Task: estimate the r2SCAN+rVV10 result for LiCu3TiTe4 (P-43m).
Answer: net spin moment 0.0 μB per atom